| compound | space group | system | theory | remark | result |
|---|---|---|---|---|---|
| PbTa4O11 | R32 | at 300 K | r²SCAN | - | lattice component of thermal conductivity (κl) 1.8 W m⁻¹ K⁻¹; isotopically pure lattice thermal conductivity 1.8 W m⁻¹ K⁻¹; lattice thermal conductivity including grain-boundary scattering (100 nm grains) 1.6 W m⁻¹ K⁻¹; lattice thermal diffusivity 0.75 mm²/s; volumetric specific heat at constant volume 2.43 MJ/(m³ K); specific-heat-weighted anharmonic phonon linewidth in percent of frequency 4.4 |
| CsIO3 | R3m | - | r²SCAN | - | strongest IR peak position 740 cm⁻¹; maximum IR mode intensity 1347 km/mol; total IR intensity 1915 km/mol; max. polar LO freq. 806 cm⁻¹ |
| CdGaSbS | R3m | - | r2SCAN with spin–orbit coupling | The undoped crystal's own electrons and holes change the coefficient by 10 μV/K or more up to 10¹⁸ per cm³ at 600 K and up to 10¹⁹ at 900 K, and the second set's often at heavier doping and lower temperature too. Those values hang on the gap, and on giving electrons and holes the same relaxation time. r2SCAN usually makes a gap too narrow. HSE06 gives these bands a gap of 0.68 eV | a-axis Seebeck coefficient αa (undoped, T = 300 K) 140 uV/K; a-axis Seebeck coefficient αa (undoped, T = 600 K) 81 uV/K; a-axis Seebeck coefficient αa (undoped, T = 900 K) 57 uV/K; intrinsic c-axis thermopower at 300 K -694 uV/K; intrinsic c-axis thermopower at 600 K -427 uV/K; intrinsic c-axis thermopower at 900 K -336 uV/K |
| CaZn2(O2)(PO4)2 | C2/c | - | r²SCAN | without LO-TO splitting | highest optical phonon frequency at Γ 1611 cm⁻¹ |